DFT results

r2SCAN ΔSCF on HSE06 geometries run on SiO2 on (11-20) 4H-SiC, O atom (bonded to 2 Si at 1.61 Å with an angle of 126°; 5.4 Å into the amorphous SiO2 from the interface) in a stack (remark: atoms' shifts narrowly missed their lab check; one small model of the interface) finished: O 1s BE shift (reference: mean peak position inside the amorphous SiO2 film) = -0.02 eV